DFT results

crystal; space group; case; theory; remark; surface energy per unit area [J/m2]; measured
bcc iron (111) surface; -; thickness t = 4.1 Å; EAM (force field); -; 2.01; Fe (Im-3m): mean surface energy = 2.1 J/m² (generally measured just below the melting point)
AuIrMn2 (110) surface; #123; thickness t = 4.0 Å; PBEsol; not the ground state; 2.00; -